Simulation summary

zinc-blende BN, Ni(B) defect, total magnetization (μB): 2 for q = +1, 3 for q = 0
functional: HSE06 hybrid DFT
remark: such energies were too low in their lab check
vertical transition energy for radiative electron capture, initial charge state +1: 5.25 eV
Franck-Condon photoionization energy for hole release from charge +1: 0.54 eV

reaction H2* → 2 H* on Al-terminated γ-TiAl(110) precovered with 13.9 N per nm², supercell area of 1.37 nm²
functional: r²SCAN+rVV10//rev-vdW-DF2
remark: the same calculation in rev-vdW-DF2 missed its lab check on clean surfaces' barriers; the layer has a lower arrangement that the search missed; the surface itself rearranges; counts from the reactant's rearranged layer; the top may be too high, as its layer is in a higher form than the reactant's; may include a further rebuilding of the surface; a lower path may have been missed; the slab's lower magnetic state isn't used
Ea,app (from the gas-phase reactant): 0.30 eV

Nb2N (P-31m), Cr diffusion by exchange with a vacancy, substituting for Nb, as a complex with a vacant Nb site
functional: PBEsol on r²SCAN geometries
remark: the same calculation in r2SCAN missed its lab check
Ea for diffusion at constant cv: 2.87 eV

In monovacancy near the interface of Al2O3-capped, As-terminated In0.5Ga0.5As(001), 8.4 Å toward the In0.5Ga0.5As interior from interface 2, at the lower, As-terminated (001) face of In0.5Ga0.5As against Al2O3, 4 As neighbour shell
functional: HSE06 hybrid DFT
remark: one site in one model; a metastable level; a broken-symmetry spin state; this method missed its lab check
vertical trap level above EV of In0.5Ga0.5As, charge state -1 → -2: 0.53 eV
lattice relaxation energy following the vertical -1 → -2 transition: 0.19 eV
vertical trap level above EV of In0.5Ga0.5As, charge state -2 → -1: 0.17 eV
lattice relaxation energy following the vertical -2 → -1 transition: 0.17 eV
mass-weighted displacement ΔQ between charge states -1 and -2: 4.3 amu^½ Å

single Nb adatom at a close-packed step of Pt(100)
functional: r²SCAN+rVV10
remark: this method missed its lab check on barriers; the adatom is metastable, as it's lower once it enters or rearranges the surface; the program warned about an electronic state
upper-terrace surface diffusion activation energy, hop mechanism: 1.875 eV
barrier for adatom descent by rolling over the step edge, from the upper-edge site: 2.070 eV
Ehrlich-Schwoebel (ES) barrier, hopping mechanism, as descent saddle minus terrace saddle: 0.549 eV
downhill exchange barrier at the step, from the upper edge: 0.211 eV
Ehrlich–Schwoebel barrier for exchange (step-descent saddle energy minus terrace saddle energy): -1.310 eV

Si32P4O74 model of phosphosilicate glass with one phosphorus atom per eight silicon atoms, reaction P-O + CH3OH → P-OCH3 + H-O of one molecule with one P-O bond, at a representative 1.56 Å P–O bond, attacked P coordinated by 4 O, leaving O by 1 P and 1 Si, P–O–Si angle 144°
functional: PBE0-D3(BJ) on r²SCAN+rVV10 geometries
remark: the glass is a bond-switching model; the highest of 2 saddles; the H passes by way of another atom; a higher saddle may lie on the way
calculated Eg(Γ) at the transition state: 7.27 eV

adsorbate-free Ta (110) facet, C atom (in C4F2; bonded to F and 2 C, and to Ta of the surface) of reacted hexafluorobutadiene (split into 4 × F (on Ta) and C4F2 (on Ta)), adsorbate coverage of 0.81 per nm²
functional: r²SCAN ΔSCF on r²SCAN+rVV10 geometries
remark: its lab check passed, but had no case like this; other products may be lower
C 1s core-level binding energy relative to EF (calibrated against one experimental peak): 285.99 eV

bare Ni(111), ordered monolayer of the thiol C6HF5S (R-SH → RS* + ½ H2, R = pentafluorophenyl), 2.75 molecules per nm², 1 per cell
functional: BEEF-vdW on rev-vdW-DF2 geometries
remark: this kind of calculation missed its lab check; such changes were mostly too negative; a lower structure may have been missed
ΔWF upon coating: -0.13 eV

(101) surface of α-cristobalite SiO2 with a single-silanol density of 4.9 nm⁻², C atom (in C5H12CuNO; bonded to H, O and 2 C) of the adsorbed product of the step O-H* + Cu(dmap)2 → O-Cu(dmap)* + Hdmap (dmap = 1-dimethylamino-2-propoxo), adsorbate coverage of 0.61 per nm²
functional: PBEsol ΔSCF on r²SCAN+rVV10 geometries
remark: not checked against measurements; the product may have lower forms
C 1s binding energy shift relative to C bonded to 4 H in gas-phase CH4: 1.61 eV

the aqueous cleavage of the Ge-Si bond of GeH2-Si on an edge of a ten-atom cage cut from silicon and capped with H, as on a (100) face, with Si elsewhere (a cluster model of SiGe) by HF2⁻, 3 further explicit waters, etchant at 1 mol/L, direct path with no adduct
functional: PBE0-D3(BJ)/SMD//B3LYP-D4
remark: this method missed its lab check; ωB97M-V's barriers for Ge and SiGe are far above those from measured etch rates
Gibbs energy of activation at 25 °C taken as the largest increase from the reactants or any preceding minimum: 165.7 kJ mol⁻¹
log₁₀(k_TST/s⁻¹) per bond (25 °C, [etchant] = 1 M): -16.2

bare Co(0001), adsorbed product of the step TiCl4 → TiCl3* + Cl*, coverage 1.19 per nm²
functional: r²SCAN on r²SCAN+rVV10 geometries
remark: the product may have lower forms
work function with the adsorbate present: 4.92 eV

amorphous ternary oxide containing indium and gallium in a mole ratio of 1 to 1, In atom (bonded to 5 O at 2.05 to 2.38 Å), quenched sample no. 6, free of defects
functional: r²SCAN with semicore states
remark: such values missed their lab check, which had only other elements; a learned potential made the glass
¹¹⁵In C_Q: -94 MHz